{"compound": "aqueous-phase reaction [Pd(H2O)4]²⁺ + C2H8N2 → [Pd(C2H8N2)(H2O)2]²⁺ + 2 H2O", "system": "ligand, in any protonation state: ethylenediamine", "method": "ωB97M-V/SMD//B3LYP-D4 with no outer waters", "remark": "this method missed its lab check; the method's mean absolute error on like measurements is 8.1 log units", "base-10 logarithm of the binding constant K at 25 °C": 31.7, "standard reaction Gibbs energy at 25 °C [kJ/mol]": -181.0}